Computed values

Ba2LaNbO6 in C2/m, Zn substitutional on Nb, sublattice concentration 1/4 | r2SCAN+rVV10 (remark: doubtful) | net spin moment of the cell 0.331 μB | largest spin moment on one atom 0.052 μB
KNa2YCl6 in R3, neutral Na vacancy defect (site 1 of 2), 30 atoms/cell | r2SCAN+D3(BJ) | net spin moment of the cell 0.989 μB | largest spin moment on one atom 0.225 μB
YGa2AlN4 in Pmm2, neutral Ga vacancy defect, 32 atoms/cell | GGA-PBEsol | net spin moment of the cell 3 μB | largest spin moment on one atom 0.493 μB
SrCaSb in I4/mmm, Sn substitutional on Sb, sublattice concentration 1/10 | B1WC | net spin moment of the cell 1 μB | largest spin moment on one atom 0.027 μB
MnC6N6H8O2 in C2/m, neutral H vacancy defect (site 2 of 3), 46 atoms/cell | GAM | net spin moment of the cell 9.001 μB | largest spin moment on one atom 4.556 μB
Li2MnSiO4 in Pmn21, neutral O vacancy defect (site 3 of 3), 32 atoms/cell | AM05+U | net spin moment of the cell 20 μB | largest spin moment on one atom 4.629 μB
HfTi2GeO8 in Cm, In substitutional on Ti (5-fold site), sublattice concentration 1/6 | r2SCAN+rVV10 | net spin moment of the cell 1 μB | largest spin moment on one atom 0.810 μB
ScVP2O8 in C2/m, neutral O vacancy defect (site 2 of 3), 36 atoms/cell | r²SCAN | net spin moment of the cell 6 μB | largest spin moment on one atom 1.628 μB
Rb2ZrCl4Br2 in I4/m, Ta substitutional on Zr, sublattice concentration 1/4 | GGA-PBEsol | net spin moment of the cell 1 μB | largest spin moment on one atom 0.648 μB
Mg2Cd2ZnTe5 in I-4m2, neutral Zn vacancy defect, 50 atoms/cell | r2SCAN+D3(BJ)-ATM (remark: doubtful: the moment doesn't fit the electron count, so bands are partly filled on this k-mesh) | net spin moment of the cell 1.514 μB | largest spin moment on one atom 0.161 μB
MgTiCu4 in P4/mmm, neutral antisite Ti on the Mg sublattice, 24 atoms/cell | GGA-PBEsol (remark: doubtful) | net spin moment of the cell 1.494 μB
Ba3Hf2O7 in I4/mmm, vanadium substitutional on Hf, sublattice concentration 1/4 | MS-PBEl (remark: doubtful) | net spin moment of the cell 1 μB